Compound & Space group & Method & Atomic volume [Å³ per atom] \\
\hline
Cs2RbInF6 & Fm-3m & DFT (LDA) & 19.7 \\